When Ru_Ni at the (110) twin boundary of MnP-type NiSi (one solute atom per 0.68 nm²) is calculated with RPBE (remark: not checked against measurements), the segregation energy from a substitutional site in bulk NiSi (negative if bound) (most stable site) is -0.10 eV.